La incorporated on the Zr sublattice complexed with Y incorporated on the Zr sublattice in ordered Hf0.5Zr0.5O2 (space group Pc, No. 7) (polar orthorhombic phase, Hf and Zr in alternate (001) planes, charge -1, spin 1/2, about C1 symmetry, nucleus: Hf with 7 O at 2.03 to 2.26 Å, 2.06 Å from the atom with the most spin) was studied in r²SCAN on HSE06 geometries (remark: this charge is never the stable one; the isotropic part lacks core polarization), where its isotropic hyperfine coupling constant of ¹⁷⁷Hf equals -22.7 MHz and its ¹⁷⁷Hf dipolar HFC A_dip (A∥ = A_iso + 2A_dip) equals -0.69 MHz.
Within r²SCAN on HSE06 geometries, vanadium incorporated on the Zr sublattice in baddeleyite (ZrO2) (charge -1, spin 1, about C1 symmetry, nucleus: O with 2 Zr at 2.03 to 2.05 Å and 1 V at 2.05 Å, 2.05 Å from the atom with the most spin) (remark: the sign means little, as η is near 1) is found to have a CQ(¹⁷O) of -1.04 MHz.
Within optB88-vdW//rev-vdW-DF2, the reaction Rh(acac)(cod)* → Rh(cyclo[CH2CH2CHCHCH2CHCHCH])(acac)* + H* on Rh(211) precovered with 1.1 acac per nm² (1.78 nm² cell, acac: acetylacetonate, cod: 1,5-cyclooctadiene) (remark: the same calculation in rev-vdW-DF2 missed its lab check on clean surfaces' barriers; the clean surface was searched harder than the layer) is found to have a difference in gas-referenced transition-state energy between the covered and clean surfaces (covered − clean) of -0.02 eV.
Cu incorporated on the Ti sublattice in anatase (TiO2) (net spin moment: 3 μB for charge 0, 2 μB for charge -1) was studied in HISS (remark: the same atoms are lower as another defect; a real capture probably passes through an excited state; such barriers missed their lab check, and real ones can be far lower), where its Marcus activation energy for electron capture by the defect in charge state 0 equals 0.68 eV.
Randomly placed P atoms on Al sites in CuAl2 (space group I4/mcm) (11.9 per 100 lattice sites, or 18% of the Al sites) was studied in PBEsol (remark: many defects may have changed form on relaxing; not fully relaxed), where its mass density equals 4.58 g cm⁻³ and its volume change relative to the perfect crystal with the same number of lattice sites (uncertainty at least 0.5 percentage points) equals -0.7 %.
Within PBEsol, Fe_4 adsorbed on a 2D h-BN monolayer (most stable configuration found, no reaction with the surface) (remark: the same calculation in r2SCAN+rVV10 missed its lab check) is found to have a binding energy per atom relative to isolated adatoms (positive = bound) of 2.13 eV, a reaction energy for cluster(N) → cluster(N−1) + isolated adatom, all adsorbed of 2.66 eV, a formation energy per atom relative to the bulk metal of 2.96 eV, a per-atom atomization energy of the supported cluster, to free atoms and the bare surface of 2.70 eV and a fragmentation energy, N → 2 + 2 atoms, both fragments adsorbed of 3.26 eV.
Within PBEsol, polar orthorhombic Hf0.5Zr0.5O2 doped with 3.12% Sr (cation-site basis) with both compensating (1.56%) and uncompensated (1.56%) vacancies on the O sites (zero stress, single Zr16Hf15SrO62 SQS, homogeneous polarization switching via Pbcm, O ions crossing the cation planes) (remark: not checked against measurements) is found to have an activation barrier for ferroelectric switching of 143.7 meV per formula unit, a ΔE(reversed − initial), same dopant site occupancy of 6.8 meV per formula unit and a ferroelectric polarization Ps along c, half of the total reversal 2P_s of 65.7 μC/cm2.
the reaction Ti(CH3)2Cp2* + H* → Ti(CH3)Cp2* + CH4* on Si-terminated C54-TiSi2(111) precovered with 13.2 H per nm² (1.82 nm² cell) was studied in RPBE//rev-vdW-DF2 (remark: the layer has a lower arrangement that the search missed; the surface itself rearranges; the search may have missed a lower arrangement of the layer; may include a further rebuilding of the surface; only an estimate, as no saddle converged; the clean surface's cell may differ in width), where its difference in gas-referenced transition-state energy between the covered and clean surfaces (covered − clean) equals 0.14 eV.
Within HSE06, Ga incorporated on the Si sublattice complexed with Cu in an interstitial position in alpha-quartz SiO2 (charge -1, spin 1/2, about C1 symmetry, nucleus: O with 2 Si at 1.60 to 1.72 Å and 1 Cu at 2.29 Å, 2.29 Å from the atom with the most spin) (remark: this charge is never the stable one) is found to have an isotropic part of the ¹⁷O hyperfine tensor of -187 MHz, a ¹⁷O anisotropic HFCC A_aniso (A∥ = A_iso + 2A_aniso) of -21.3 MHz, a CQ(¹⁷O) of -4.74 MHz, an electric field gradient asymmetry parameter of 0.29, a net spin within the atom's Voronoi cell of 0.144 electrons and an atomic s spin population ρs (PAW sphere) of 0.020 electrons.
aqueous hydrolysis of Si(OH)3-OH at the Si–O linkage (+2 explicit H2O, pure H2O, associative) was studied in DLPNO-CCSD(T)/CBS//B3LYP-D4 plus ωB97M-V/SMD solvation (remark: this method missed its lab check), where its Gibbs free energy of activation ΔG‡ at 25 °C for the greatest climb from the reactants or any previously reached minimum equals 107.2 kJ mol⁻¹ and its log10(k_Eyring/s⁻¹) per bond at 25 °C in pure water equals -6.0.
Within rev-vdW-DF2, the reaction Ni(tmeda)Cl2* + H* → Ni(tmeda)Cl* + HCl* on Al-terminated Ni2Al3(10-11) (tmeda: tetramethylethylenediamine) (remark: this method missed its lab check; the path may rise further; only an estimate, as no saddle converged) is found to have a ΔE‡ from the separately adsorbed reactants of 2.99 eV.
Mg-doped 4H-SiC (P6₃mc, 3.0×10²¹ cm⁻³, 6.25% of Si sites substituted) (neutral dopants periodically arranged on quasi-cubic sites (4 C neighbors, symmetry 3m), undoped lattice constants from r2SCAN, SOC omitted) was studied in LAK on r²SCAN geometries (remark: not checked against measurements; another form is close in energy, and other methods may prefer it; the valence band edge is ill-defined), where its computed mean energy of the 2nd-lowest spin-minority impurity band within the band gap above the VB edge equals 1.28 eV, its computed minimum of the second-lowest minority-spin dopant-induced band in the gap relative to the valence band maximum equals 0.75 eV, its computed maximum energy of the second-lowest minority-spin in-gap impurity band above the VBM equals 1.58 eV, its occupancy of the second-lowest minority-spin band of impurity states in the forbidden gap equals 0.0 %, its Mg character of the second-lowest minority-spin in-gap impurity band equals 8 % and its contribution from atoms neighbouring the Mg impurity to the second-lowest-lying minority-spin defect band in the gap equals 69 %.